PET-MAD-S 1.6 (machine-learned potential) predicts that ordered CdS0.8Se0.2 [I-4, no. 82] has a lowest ω_opt(Γ) (< 0 if imaginary) of 50.55 cm^-1.

LDA gives Pt6PdAl [P4/mmm] a DOS near EF (about ±0.4 eV) of 0.950 states/eV per atom.

optB88-vdW gives the (110) surface plane of Y2CuGa [Fm-3m, no. 225] (7.4-Å-thick slab) a workfunction of 3.86 eV.

mBEEF predicts that an Ir_{Nb}^0 center in NbIr2Rh [P4/mmm, no. 123] (32-site supercell, all Δμ = 0 relative to the elemental phases) (remark: doubtful: it includes the strain energy of another functional's geometry) has a formation energy of 3.91 eV.

r2SCAN predicts that HfNb3In2 [P1] has a cell volume per atom of 19.7 Å3/atom.

rVV10 predicts that a Li_{Se} center (site 2 of 3) in ZrSe3 [P2_1/m, no. 11] (on 1 of 24 sublattice sites) (remark: doubtful) has an energy of substitution of -1.32 eV.

TM predicts that a W_{Co}^0 center (next to 8 Co, 2 Nb, 1 Ta and 1 W) in TaNbWCo9 [Amm2, no. 38] (24-site supercell, all Δμ = 0 relative to the elemental phases) (remark: doubtful: it includes the strain energy of another functional's geometry) has a formation energy of 1.54 eV.

r2SCAN gives CrMoAs2 [Pmc2_1, no. 26] a cell length a of 3.309 Å, a b-axis lattice constant of 6.240 Å, a lattice parameter c of 5.844 Å, a mass per unit volume of 8.197 g cm⁻³, an average nearest-neighbour interatomic distance of 2.450 Å and a shortest interatomic contact of 2.412 Å.

SCAN+rVV10 gives a V_{N}^0 center (site 2 of 3) in LuTaN2O [Pmc2_1, no. 26] (40-site supercell, all Δμ = 0 relative to the elemental phases) (remark: doubtful: it includes the strain energy of another functional's geometry) a formation energy of 3.91 eV.

LDA gives Pt substituting for Ge in α-GeSe [Pnma] (25% Pt) a calculated HOMO-LUMO gap of 0.000 eV.

SevenNet-l3i5 (machine-learned potential) predicts that a V_{Ti}^0 center in TiFe4Au [F-43m, no. 216] (24-site supercell, all Δμ = 0 relative to the elemental phases) has a formation energy of 2.73 eV.

PBEsol+DMFT gives a film with its surfaces parallel to the (001) planes of HfCrP (≈8 Å thick, Hf → Zr substitution at the outermost Hf sites) a largest persistent d-electron local moment in the paramagnet of 0.457 μB, a largest equal-time local magnetic moment of any d shell of 2.074 μB and a quasiparticle mass renormalisation of 1.278.